First-principles data

The reaction HfCl4 → HfCl3* + Cl* at a full inhibitor layer of butanethiol (bound by BuSH + OH* → C4H9S* + H2O; 5.2 per nm²), less one molecule per cell, on a-InGaZnO4 with a surface OH coverage of 6.9 per nm² (lateral cell area 1.16 nm², under 10 Pa of gas) was studied in transition-state theory on optB88-vdW//r2SCAN+rVV10 (remark: not checked against measurements; from a constrained structure, not a true saddle; one patch of a glass that a learned potential made; the slab has a lower form; the top may be a constrained point on the way into the layer; with estimated vibrations), where its log10 of the net turnover frequency in s⁻¹ at 150 °C, neglecting competing reactions equals 3.2, its log10 of the net turnover frequency in s⁻¹ at 250 °C, neglecting competing reactions equals 2.5 and its log10 of the net turnover frequency in s⁻¹ at 350 °C, neglecting competing reactions equals 1.1. the gas-phase dissociative electron attachment e⁻ + Zn(CH2SiMe3)Cl → ZnCl + CH2SiMe3⁻ was studied in B2GP-PLYP-D3(BJ)//ωB97X-D3(BJ) (remark: not checked against measurements), where its thermochemical threshold at 0 K equals 2.43 eV. ZrO2 (Pca2₁) (film orientation (111), biaxial strain ε = +2%) was studied in PBEsol (remark: not checked against measurements), where its lattice parameter a equals 5.305 Å, its lattice constant b equals 5.090 Å and its lattice parameter c equals 5.101 Å. Within transition-state theory on optB88-vdW//r2SCAN+rVV10, MoO2Cl2 adsorbed on a full inhibitor layer of HCOOH (bound by HCOOH + NH2* → CHO2* + NH3; 4.3 per nm²), less one molecule per cell, on amorphous Si3N4 with 4.3×10¹⁴ cm⁻² NH2 and 4.3×10¹⁴ cm⁻² NH (1.16 nm² periodic slab model) (remark: not checked against measurements; one patch of a glass that a learned potential made; the slab has a lower form; with estimated vibrations) is found to have an Arrhenius activation energy for molecular desorption (400 °C) of 1.09 eV, a log10 of the molecular desorption rate constant in s⁻¹ at 250 °C of 6.4, a log10 of the molecular desorption rate constant in s⁻¹ at 400 °C of 8.7 and a log10 of the molecular desorption rate constant in s⁻¹ at 550 °C of 10.2. a free-standing (-111) film of 6 cation layers cut from monoclinic (P21/c) Hf0.5Zr0.5O2 (Hf and Zr in alternate planes, bare, doped with 1 Sr for Hf and 1 O vacancy per 44 Å² cell, dopants in the outermost cation layer) was studied in r2SCAN+rVV10 (remark: not checked against measurements; the k-mesh can miss a band edge), where its ionization energy of the surface near the dopants equals 5.53 eV, its ionisation energy of the far face equals 6.84 eV, its electron affinity χ on the dopant side equals 1.59 eV, its E_vac − E_CBM at the far surface equals 2.89 eV and its theoretical energy gap (counting any surface states) equals 3.94 eV. One impact of a neutral 4 eV Xe atom on bare Pt(111) slab (incidence angle 45° from the surface normal, impact parameters 1.69 and 0.41 Å to two top-layer Pt atoms, slab at 0 K) was studied in r2SCAN molecular dynamics (remark: one trajectory, not a mean), where its kinetic energy of the retained atoms at the end of the 503 fs run equals 0.43 eV, its end-of-run PE gain (after 503 fs) equals 0.49 eV and its energy lost to the surrounding solid (modeled as damping) by the end of the simulation at 503 fs equals 0.33 eV. the reaction Ir(cyclo[CCH2CH2CHCHCH2CH2CH])(Cp)* → Ir(Cp)* + cyclo[CCH2CH2CHCHCH2CH2CH]* on Ir(211) was studied in harmonic transition-state theory on rev-vdW-DF2 (remark: this method missed its lab check on barriers; the barrier may be far too high, as the path may not begin at the reactant's lowest pose), where its 200 °C forward rate constant, log10(k/s⁻¹) equals 3.3, its 300 °C forward rate constant, log10(k/s⁻¹) equals 5.1, its 400 °C forward rate constant, log10(k/s⁻¹) equals 6.4 and its log10 of the reverse rate coefficient in s⁻¹ per surface site at 300 °C, for unit coverages of the reacting species equals -2.4. Within ωB97X-D3(BJ), gaseous HfCp2Br2⁺ (doublet, cation of: dibromobis(cyclopentadienyl)hafnium) is found to have a zero point energy (ZPE) of 4.662 eV. Within transition-state theory on rev-vdW-DF2//r2SCAN+rVV10, the reaction O-H* + SiCl4 → O-SiCl3* + HCl (first ligand exchange) on Si(100)-2×1 saturated with coadsorbed OH and H (one pair per dimer, all OH on one side of the row) (computational cell spanning 1.18 nm^2) (remark: r2SCAN+rVV10 missed its lab check on barriers) is found to have a log10 of the reaction rate per free site (s⁻¹) from the gas phase at 1 Torr and 100 °C of -2.1, a log10 of the reaction rate per free site (s⁻¹) from the gas phase at 1 Torr and 200 °C of -1.5, a log10 of the reaction rate per free site (s⁻¹) from the gas phase at 1 Torr and 300 °C of -1.1, a log10 of the reaction rate per free site (s⁻¹) from the gas phase at 1 Torr and 400 °C of -0.8, a log10(kf/s⁻¹) at 100 °C starting from the adsorbed pre-reaction complex of 5.2 and a log10(kf/s⁻¹) at 200 °C starting from the adsorbed pre-reaction complex of 6.5. a free-standing (001) film of 6 cation layers cut from monoclinic (P21/c) Hf0.5Zr0.5O2 (Hf and Zr in alternate planes, at +3% biaxial strain, bare) was studied in one-shot HSE06 on r2SCAN+rVV10 orbitals and geometries (remark: not checked against measurements), where its surface energy γ (mean of both faces, relative to the equally strained crystal) equals 1.50 J m-2, its energy above the unstrained bulk P21/c phase equals 525.4 meV per cation and its energy of the equally strained parent crystal relative to the unstrained bulk monoclinic (P21/c) phase equals 85.4 meV per cation. the removal of one bromine atom from an isolated CClBr3 molecule to leave CClBr2 was studied in PBE0-D3(BJ)//ωB97X-D3(BJ) (remark: not checked against measurements), where its dissociation energy at 0 K equals 2.15 eV. Within HSE06 on r2SCAN geometries, an O atom (of a hydroxyl; neighbours Zn at 1.99 Å (which has 4 O), In at 2.17 Å (5 O), In at 2.59 Å (6 O); H at 1.010 Å; 1.01 Å from the defect) at interstitial H (charge +1; as a hydroxyl; nearest metals Zn at 2.4 Å, In at 2.6 Å, In at 2.7 Å, Zn at 2.8 Å and Ga at 2.9 Å) in amorphous InGaZnO_x (In/Ga/Zn molar ratio 2/2/1) (remark: such values missed their lab check; a learned potential made the glass) is found to have a nuclear quadrupole coupling constant C_Q of ¹⁷O of -3.44 MHz and a quadrupolar asymmetry parameter ηQ of 0.43. Within PBEsol ΔSCF on r2SCAN+rVV10 geometries, a C atom (bonded to 2 C and F; one of 2 alike) of intact adsorbed hexafluorobutadiene on bare α-Al2O3(0001) (coverage 0.73 per nm²) (remark: its lab check passed, but had no case like this) is found to have a C 1s binding energy (referenced to the vacuum level of the adsorbate-free surface, calibrated to one measured line) of 292.11 eV. Within harmonic transition-state theory on rev-vdW-DF2, cleavage of SiH3SiHSiH3* into SiH3SiH* and SiH3* on IrSi(011) terminated by Si (axis convention b < a < c) (remark: this method missed its lab check on barriers) is found to have a log10 of the reverse rate coefficient in s⁻¹ per surface site at 300 °C, for unit coverages of the reacting species of 1.5. The etch step (*Ge)(*GeH)(*Si)Si(OH) + H2O(g) + H2O(g) → (*Ge)(*GeH)Si(OH)2 + *SiH + H2O(g) (H2O breaking the Si-Si back bond, with a second H2O as the proton's relay) on Si0.5Ge0.5(100) fully covered by OH–Si–Ge–H dimers, with the adsorbates on alternating sides of the row (silicon atom with starting bonds of 1.66 Å to oxygen, 2.36 Å to silicon and 2.40 and 2.47 Å to germanium, losing the 2.36 Å bond, 1.22 nm² simulation cell) was studied in RPBE//r2SCAN+rVV10 (remark: not checked against measurements; one random arrangement of the alloy), where its E_coads (both molecules before reaction, negative when bound) equals -0.60 eV, its relative energy of the separated products (separated reactants = 0) equals 0.00 eV, its ΔE on going from isolated reactants to isolated products at the preferred site among those tested equals -0.10 eV, its energy of the adsorbed products relative to the separated reactants equals 0.01 eV and its desorption energy of the gas-phase product equals -0.01 eV. Cr on Al's site in α-AlF3 (R-3c) was studied in HSE06 (remark: this method missed its lab check), where its upper limit of the stable charge-state range equals 1 e and its lowest stable net charge equals -1 e. thermal ALD of Mo on Mo(321) from Mo(CH2CHCH2)Cp(CO)2, then H2O (doses: 10 Pa for 2 s then 100 Pa for 10 s, with 5 s purges) was studied in a mean-field microkinetic model on r2SCAN+rVV10//rev-vdW-DF2 (worse than guessing on published processes) (remark: this model missed its lab check; every site acts as a step edge in the model; the precursor already loosens a ligand as it lands; the model has no sink for the precursor's carbon, so any that stays limits growth; saturation is unsure, as dense layers rebuild the surface; self-limited growth), where its net Mo atom uptake per ALD cycle at 400 °C equals 2.0 atoms/nm². Within optB88-vdW//rev-vdW-DF2, the reaction Al(N(CH3)2)3* + RhF6* → Al(N(CH3)2)3F* + RhF5* on Al/Rh-terminated RhAl(110) (remark: this method puts whole depositions too far uphill) is found to have an energy change of the surface reaction, each species adsorbed on its own of -3.81 eV. Within PBE0-D3(BJ)//ωB97X-D3(BJ), the gas-phase ligand exchange RhF6 + BH3 → RhHF5 + BH2F (remark: not checked against measurements; a species has a lower, rearranged form) is found to have an enthalpy change from reactants to products at 298 K of -205.4 kJ mol⁻¹. the reaction TiI4* + SiH3* → TiI3* + SiH3I* on Si-terminated TiSi(210) (axes b < c < a) was studied in RPBE//rev-vdW-DF2 (remark: close to its periodic image, so may depend on the cell's size), where its activation energy Ea (reference: reactants adsorbed separately) equals 0.57 eV. crystalline Ru(acac)3 (P21/c molecular crystal, primitive cell of 4 formula units, disorder represented by an ordered model) was studied in rev-vdW-DF2 (remark: this method missed its lab check on differences between like compounds), where its vibrational zero-point energy of the vapour relative to the solid equals -5.4 kJ mol⁻¹. Within r2SCAN ΔSCF, a Zn atom (neighbours O at 1.95, 2.00, 2.04 and 2.10 Å; nearest metal Zn at 2.79 Å; 2.59 Å from the defect) at interstitial H (charge +1; as a hydroxyl; nearest metals Zn at 2.4 Å, Zn at 2.6 Å, Zn at 2.6 Å, Zn at 2.6 Å and Zn at 2.7 Å) in indium zinc oxide (amorphous, 1 In per 2 Zn) (remark: not checked against measurements; a learned potential made the glass; the structure isn't a minimum in HSE06; without the cell's charged background, about 0.2 eV higher per unit of positive charge) is found to have a Zn 2p core-level binding energy shift relative to the Zn average in the defect-free film of 0.48 eV. Within transition-state theory on r2SCAN+rVV10, the reaction [C6H6N]* + Hf(OiPr)4 → OiPr* + [C6H6N]Hf(OiPr)3 (Hf(OiPr)4 = tetraisopropoxohafnium) at a full inhibitor layer of aniline (bound by aniline → C6H6N* + ½ H2; 5.4 per nm²) on bare copper(111) (lateral cell area 1.48 nm², under 10 Pa of gas) (remark: not checked against measurements; a surface atom is drawn up, over an unknown barrier; an inhibitor lifts off the surface, over an unknown barrier; an unconfirmed saddle; with estimated vibrations) is found to have a log10 of the net turnover frequency in s⁻¹ at 150 °C, neglecting competing reactions of -29.0, a log10 of the net turnover frequency in s⁻¹ at 250 °C, neglecting competing reactions of -23.1 and a log10 of the net turnover frequency in s⁻¹ at 350 °C, neglecting competing reactions of -19.1. The F_O defect in alpha-Ga2O3 (R-3c, no. 167) (charge state +1, free-carrier scattering neglected, defect concentration 1 × 10²⁰ cm⁻³) was studied in PBEsol (partly with r2SCAN force constants) + T-matrix and Boltzmann transport (remark: the same calculation in r2SCAN missed its lab check on dopants that give free carriers; the defect's scattering is probably a little low), where its defect contribution to the mean phonon scattering rate at 1.5 THz equals 0.35 ns⁻¹, its defect contribution to the mean phonon scattering rate at 2 THz equals 1.2 ns⁻¹, its defect contribution to the mean phonon scattering rate at 3 THz equals 7.1 ns⁻¹, its defect contribution to the mean phonon scattering rate at 4 THz equals 22 ns⁻¹, its defect contribution to the mean phonon scattering rate at 6 THz equals 31 ns⁻¹ and its defect contribution to the mean phonon scattering rate at 8 THz equals 52 ns⁻¹.